Task: estimate the PBEsol result for NiPdBaAs<sub>2</sub> (space group I-4m2, No. 119) ((110) in-plane biaxial strain of -1%).
Answer: electronic density of states near the Fermi level (within about 0.2 eV) 0.687 states/eV per atom, E<sub>strain</sub> 0.679 meV/atom and mean in-plane normal stress in the tension-positive convention -0.689 GPa

Task: estimate the LDA result for ordered Ga<sub>0.5</sub>Al<sub>0.5</sub>P (space group P3m1, No. 156).
Answer: VRH shear modulus G 51.23 GPa, E<sub>Hill</sub> 129.0 GPa, single-crystal elastic constant C11 164.6 GPa, single-crystal elastic constant C12 58.37 GPa and single-crystal elastic constant C13 41.36 GPa

Task: estimate the PBEsol result for Tl<sub>9</sub>ScLa<sub>2</sub> (space group P-3m1, No. 164).
Answer: D<sub>calc</sub> 11.31 g/cm^3, average nearest-neighbor distance 3.273 Å, lattice parameter a 6.697 Å, lattice parameter c 8.172 Å and Tl-site bond length averaged over the 12 nearest neighbours 3.345 Å

Q: What does PET-MAD-S 1.6 (machine-learned potential) give for Al<sub>2</sub>InSc<sub>3</sub>N<sub>6</sub> (space group P4mm, No. 99) ((001) in-plane biaxial strain of +1.6%)?
A: The E<sub>strain</sub> is 6.301 meV/atom and the mean in-plane normal stress in the tension-positive convention is 5.692 GPa.

Q: What does PBEsol give for Na<sub>6</sub>S<sub>5</sub>O (space group P31m, No. 157) ((0001) in-plane biaxial strain of -1%) (remark: doubtful)?
A: The static relative permittivity is 8.2.

Task: estimate the LDA result for Ni<sub>3</sub>PtGe<sub>2</sub>Si<sub>2</sub> (space group Pm, No. 6) ([001] axis strained uniaxially by +1%).
Answer: electronic density of states near the Fermi level (within about 0.2 eV) 0.301 states/eV per atom, E<sub>strain</sub> 0.546 meV/atom and stress along the uniaxial loading direction (positive for tension) 1.299 GPa

Q: What does LDA give for Rb<sub>2</sub>S<sub>3</sub> (space group Cmc2<sub>1</sub>, No. 36) ((100) in-plane biaxial strain of +1%, no out-of-plane cell relaxation) (remark: doubtful: the differences between the cells may be largely numerical noise or rounding)?
A: The effective mass of electrons is 0.64 m0.

Task: estimate the PET-OMAD-S (machine-learned potential) result for AlB2-type ZrB<sub>2</sub>.
Answer: lowest optical phonon frequency at Γ (imaginary shown as negative) 441.5 cm^-1

Q: What does PET-OMAD-S (machine-learned potential) give for SnPbSi6 (space group R3m)?
A: The lowest optical phonon frequency at Γ (imaginary shown as negative) is 56.33 cm^-1.

Task: estimate the PBE+D3(BJ) result for NbWS2Te2 (space group P3m1) (-0.5% uniaxial strain along [1-100]).
Answer: electronic density of states near the Fermi level (within about 0.2 eV) 0.645 states/eV per atom, E<sub>strain</sub> 0.244 meV/atom and stress along the uniaxial loading direction (positive for tension) -0.718 GPa

Q: What does r2SCAN give for ordered GeS<sub>0.4</sub>Se<sub>0.6</sub> (space group C2/m, No. 12) (at p = 0.5 GPa)?
A: The longest S–X distance (X = first-shell neighbor) is 2.743 Å and the volumetric change is -0.761 %.

Task: estimate the LDA result for WMoSSe<sub>3</sub> (space group P3m1, No. 156).
Answer: theoretical band-gap energy 0.75 eV